HfTiNi₂Ge₄ in P4mm, neutral nickel on the hafnium site (Ni_Hf), 32-site supercell by r²SCAN -> near-Fermi-level density of states (DOS, window half-width ≈ 0.4 eV) 0.596 states/eV per atom
YAgIn5 in P4/mmm by r²SCAN -> near-Fermi-level density of states (DOS, window half-width ≈ 0.4 eV) 0.391 states/eV per atom
Ta₄InC₂As in P-6m2, phosphorus substitutional on arsenic (P_As), 1 of 4 replaced by PBEsol -> near-Fermi-level density of states (DOS, window half-width ≈ 0.4 eV) 0.368 states/eV per atom
Ge₇Si₃C₄ in Cm, neutral native germanium interstitial (Geᵢ), 42-site supercell by HISS -> near-Fermi-level density of states (DOS, window half-width ≈ 0.4 eV) 0.113 states/eV per atom
Sc₂TiGa₉ in P4/mmm by LDA -> near-Fermi-level density of states (DOS, window half-width ≈ 0.4 eV) 0.411 states/eV per atom
Nb₁₁ReAl₄ in P1, pair in the middle configuration by SOGGA11 -> near-Fermi-level density of states (DOS, window half-width ≈ 0.4 eV) 1.103 states/eV per atom
RuCo₂CuAl₄ in P4/mmm by HSE06 -> near-Fermi-level density of states (DOS, window half-width ≈ 0.4 eV) 0.207 states/eV per atom
Ru₂NiAg in Cmmm, iridium substitutional on ruthenium (Ir_Ru), 1 of 18 replaced by HSE06 (remark: doubtful: the cells may differ in a second way, such as a distortion that only some of them made, so their differences needn't come from the stated change) -> near-Fermi-level density of states (DOS, window half-width ≈ 0.4 eV) 0.730 states/eV per atom